compound, method, remark, calculated gap with tail states [eV]
amorphous Zn2SiO4, DD-PBE0 on r²SCAN+rVV10 cells, a learned potential made the glass, 5.62